Computed values

formula & symmetry & system & method & remark & result \\
\hline
Sr2CuS2O & Immm & - & GGA-PBEsol & - & density of states within about 0.4 eV of the Fermi energy 0.207 states/eV per atom \\
CsNaHgTe2 & C2/m & neutral Cs vacancy, 30-atom cell & GGA-PBEsol & doubtful: the moment doesn't fit the electron count, so bands are partly filled on this k-mesh & net spin magnetisation per cell 0.830 Bohr magnetons; highest spin moment of any atom 0.071 Bohr magnetons \\
(010)-oriented Ag$_2$Al$_4$Cu surface & Imm2, no. 44 & 9.6 Å film & r²SCAN+D3(BJ)-ATM & doubtful: the cell's symmetry or starting geometry may have kept it from a lower structure & specific surface energy 1.3 J/m² \\
NiPdSn & - & film, in (010) orientation,, about 9 Å thick (on the ordered crystal's own axes), with Au for the outermost Pd & GAM & - & vacuum work function 4.4 eV \\